First-principles data

transition-state theory on optB88-vdW//r2SCAN+rVV10 (no better than guessing on published processes) run on bare Ru(0001) versus methylated amorphous SiO2 (a model of SiOCH), with 2.8 Si-CH3 and 1.4 OH per nm², initial uptake of tricarbonyl(trimethylenemethane)ruthenium after the inhibitor butanal (100 Pa; a full layer wherever it stays), precursor at 10 Pa (remark: r2SCAN+rVV10 missed its lab check on sticking probabilities; first steps on ideal surfaces, not a film's selectivity; one patch of a glass that a learned potential made; the limits are for a further step that takes 1 s or no time; the slab may have a lower form; this approach missed its lab check on selectivity; uptake on Ru(0001) may be too high; uptake on SiOCH may be too low) finished: lower limit of log10 of the uptake-rate ratio Ru(0001)/SiOCH at 250 °C = -1.1, lower limit of log10 of the uptake-rate ratio Ru(0001)/SiOCH at 350 °C = -1.0, upper bound of log_10(r_Ru(0001)/r_SiOCH), r = uptake rate, at 250 °C = 0.5, upper bound of log_10(r_Ru(0001)/r_SiOCH), r = uptake rate, at 350 °C = 2.5